Sn$_{3}$Ge$_{3}$Se$_{2}$Te$_{4}$ (space group Cm) / AK13 (remark: doubtful) / harmonic mean of the directional hole effective masses 0.608 m_e